DFT results

Within DFT (LDA), La2Sc4InGa5 (I4/mmm) is found to have a density of states within about 0.4 eV of the Fermi energy of 0.615 states/eV per atom. Within DFT-PBEsol, tetragonal ScVSi (P4/nmm) is found to have a density of states within about 0.4 eV of the Fermi energy of 0.835 states/eV per atom, a spin polarization near the Fermi level of 0.19 %, a highest zone-center phonon frequency of the computed cell of 375.5 cm^-1 and a maximum site-projected spin moment of 0.152 μ_B. tetragonal Mg2HfZr3In6 (I4mm) was studied in optB86b-vdW, where its density of states within about 0.4 eV of the Fermi energy equals 0.579 states/eV per atom. rhombohedral Pb3Si5Ge8 (R3m) was studied in DFT-r2SCAN, where its density of states within about 0.4 eV of the Fermi energy equals 0.127 states/eV per atom. MnCoNi3 (Cm) was studied in DFT-PBEsol, where its density of states within about 0.4 eV of the Fermi energy equals 1.466 states/eV per atom, its spin polarization near the Fermi level equals -27.47 % and its maximum site-projected spin moment equals 1.652 μ_B. LaYInAl (Imm2) was studied in optB88-vdW, where its density of states within about 0.4 eV of the Fermi energy equals 0.597 states/eV per atom. hexagonal WS3 (tungsten trisulfide) (P6/mmm) was studied in DFT (LDA), where its density of states within about 0.4 eV of the Fermi energy equals 0.520 states/eV per atom and its highest zone-center phonon frequency of the computed cell equals 488.3 cm^-1. Within r2SCAN+rVV10, Ti2PS2 (C2/m) is found to have a density of states within about 0.4 eV of the Fermi energy of 0.424 states/eV per atom. AlCu3 (R-3m) was studied in DFT-PBEsol, where its density of states within about 0.4 eV of the Fermi energy equals 0.304 states/eV per atom and its highest zone-center phonon frequency of the computed cell equals 308.0 cm^-1. orthorhombic MgRuAl (Pmmm) was studied in optB86b-vdW, where its density of states within about 0.4 eV of the Fermi energy equals 0.513 states/eV per atom, its spin polarization near the Fermi level equals -2.60 % and its maximum site-projected spin moment equals 0.225 μ_B. La4Ni4As2SbP (Imm2) was studied in optB86b-vdW, where its density of states within about 0.4 eV of the Fermi energy equals 0.576 states/eV per atom. Within DFT-PBEsol, monoclinic CaYTeSe (Cm) is found to have a density of states within about 0.4 eV of the Fermi energy of 0.390 states/eV per atom.